{"compound": "hydroxylated MgO(111) substrate with 13.1 × 10¹⁴ bridging OH groups/cm²", "system": "surface Mg atom (bonded to 5 O, and to F of the adsorbate; 1.1 Å below the adsorbate-free surface's top heavy atom; one of 3 alike) beside reacted CF2 (split into CHFO (with OH from the slab, with no bond to the surface) and F (on Mg)), adsorption density 1.09 nm⁻²", "method": "HSE06 ΔSCF on r2SCAN+rVV10 geometries", "remark": "its lab check passed, but had no case like this; other products may be lower", "Mg 2p3/2 relative binding energy (substrate line set to zero) [eV]": 0.40}